Computed values

C28H26N4O8 (P-1) by r2SCAN+rVV10 => ⟨q_Bader⟩(C) 0.39 e, ⟨q_Bader⟩(H) 0.17 e, ⟨q_Bader⟩(O) -1.25 e, ⟨q_Bader⟩(N) -1.34 e
PbCsAsO4 (P21/m) by DFT-r2SCAN => density of states effective mass for electrons 1.6 m_e, CB effective density of states at room temperature 5.2e+19 per cm³, energy distance from the lowest conduction band to the next 0.00 eV, m_h* 3.5 m_e, hole density-of-states effective mass 5.6 m_e, effective DOS N_v (T = 300 K) 3.3e+20 per cm³
RuBa2OF6 (Cc) by DFT-r2SCAN => mean Bader basin volume V_Bader of Ba 23.2 Å3, mean Bader basin volume V_Bader of Ru 10.7 Å3, mean Bader basin volume V_Bader of O 12.2 Å3, mean Bader basin volume V_Bader of F 14.3 Å3
PtPdY2Sb2 (Pm) by DFT-r2SCAN => atomic volume 23.7 A^3/atom
Ti4InAlC2 (P-6m2) by DFT-r2SCAN => ⟨q_Bader⟩(Ti) 1.46 e, ⟨q_Bader⟩(In) -0.83 e, ⟨q_Bader⟩(Al) -0.83 e, ⟨q_Bader⟩(C) -2.10 e
Al4Co25 (I-43m) by DFT-r2SCAN => ⟨q_Bader⟩(Co) -0.30 e, ⟨q_Bader⟩(Al) 1.89 e
Zn2AuPd6 (Fmmm) by DFT-r2SCAN => DOS at the Fermi level (SOC included) 0.45 per eV per atom
PaTh4O10 (I4/m) by DFT-r2SCAN => distance to the convex hull 8 meV atom⁻¹, cohesion energy 8.02 eV/atom, calculated density 10.07 g/cm^3, ΔH_f (incl. SOC) -4.112 eV/atom
GaPtRhMn (I-4m2) by DFT-r2SCAN => net spin moment 0.00 Bohr magnetons per atom
Mg6ScY3 (P21/m) by DFT-r2SCAN => Drude plasma frequency 2.35 eV, rms band velocity at the Fermi level 2.74 ×10⁵ m/s, ρλ 26.7 ×10⁻¹⁶ Ω m², min. plasma freq. 2.17 eV, Drude plasma energy (maximum over directions) 2.61 eV, product of resistivity and electron mean free path along the most favourable axis 22.7 ×10⁻¹⁶ Ω m²
Co3Fe (Imma) by DFT-r2SCAN => imaginary dielectric function ε_2 (interband only) at 0.5 eV 54, imaginary dielectric function ε_2 (interband only) at 0.75 eV 30, imaginary dielectric function ε_2 (interband only) at 1 eV 16, imaginary dielectric function ε_2 (interband only) at 1.25 eV 12, imaginary dielectric function ε_2 (interband only) at 1.5 eV 11, imaginary dielectric function ε_2 (interband only) at 2 eV 15
AlRu3Sc4 (R-3m) by DFT-r2SCAN => R(450 nm) 41 %, R(550 nm) 43 %, R(633 nm) 51 %, R(650 nm) 52 %
NpCa2RbBr8 (P2/m) by DFT-HSE06 => calculated bandgap 3.76 eV
Al4NiMnY2 (Amm2) by DFT-r2SCAN => calculated bandgap 0.00 eV
C6H12FeN8O8 (P-1) by r2SCAN+rVV10 => B_0 25 GPa
Ni4La2GeP3 (P4mm) by DFT-r2SCAN => imaginary dielectric function ε_2 (interband only) at 0.5 eV 42, imaginary dielectric function ε_2 (interband only) at 0.75 eV 30, imaginary dielectric function ε_2 (interband only) at 1 eV 26, imaginary dielectric function ε_2 (interband only) at 1.25 eV 19, imaginary dielectric function ε_2 (interband only) at 1.5 eV 20, imaginary dielectric function ε_2 (interband only) at 2 eV 14
Ca2AlTiO5 (Cc) by DFT-HSE06 => calculated smallest direct band-gap energy E_g,dir 1.98 eV
ordered Hf2.5Zr0.5C2 (C2/m) by DFT-r2SCAN => ⟨q_Bader⟩(Hf) 1.40 e, ⟨q_Bader⟩(Zr) 1.92 e, ⟨q_Bader⟩(C) -2.23 e
Cr3LiCs2F12 (R-3m) by r2SCAN+U shifted to the HSE06 gap => refractive index n (λ → ∞) 1.52, electronic part of the relative permittivity (ε_el) 2.32, n at 589 nm 1.54, Δn(λ → ∞) 0.040, Δn at 589 nm 0.042, Abbe number V_d 64
LiAgIn2S4 (I-4) by DFT-r2SCAN => electron effective mass m* 0.24 m_e
PtCa2 (Fm-3m) by DFT-r2SCAN => 5d-projected electron count per Pt site in the occupied bands 9.6, platinum 5d band centre (filled states only, Fermi level at zero) -3.09 eV
Sr2LaZn6 (P6/mmm) by DFT-r2SCAN => mean Bader basin volume V_Bader of Sr 20.1 Å3, mean Bader basin volume V_Bader of La 25.6 Å3, mean Bader basin volume V_Bader of Zn 25.4 Å3
Cu3Mg5 (P4/mmm) by DFT-r2SCAN => imaginary dielectric function ε_2 (interband only) at 0.5 eV 32, imaginary dielectric function ε_2 (interband only) at 0.75 eV 23, imaginary dielectric function ε_2 (interband only) at 1 eV 32, imaginary dielectric function ε_2 (interband only) at 1.25 eV 27, imaginary dielectric function ε_2 (interband only) at 1.5 eV 25, imaginary dielectric function ε_2 (interband only) at 2 eV 16
SnMgY2O6 (R3) by DFT-r2SCAN => ∂E_g/∂p 57.0 meV/GPa, calculated band gap volume deformation potential -7.08 eV, calculated direct-gap volume deformation potential a_V -6.40 eV, bulk modulus 124 GPa